{"formula": "ordered Sr0.5Ca0.5Te2", "sg": "P4/nbm", "case": "(100) surface plane, t_film = 13.7 Å", "xc": "r2SCAN", "theoretical VBM–CBM gap [eV]": 1.06}
{"formula": "HgBiAs", "case": "(11-20) film, about 8 Å thick", "xc": "HSE06", "theoretical VBM–CBM gap [eV]": 0.91}
{"formula": "Ba2 Br3 I3 Pb1", "sg": "P-62m", "xc": "HSE06", "theoretical VBM–CBM gap [eV]": 3.77}
{"formula": "Cs1 I6 Mn1 Rb1", "sg": "F-43m", "xc": "r²SCAN+rVV10", "theoretical VBM–CBM gap [eV]": 0.00}